Task: estimate the r2SCAN result for ordered In0.875Al0.125As (#216).
Answer: volume 27.7 Å³/atom

Q: What does r²SCAN+rVV10 give for the (01-12) surface of LuYO2(O2) (P3m1) (remark: may be polar)?
A: The E_surf is 1.21 J/m2.

Q: What does r2SCAN give for a C15 ScFe2(100) slab?
A: The work function Φ is 3.55 eV.

Task: estimate the HSE06, with r²SCAN's spin-orbit correction result for Ba2Pd(AsO4)2 (#12).
Answer: calculated photodiode band gap 3.65 eV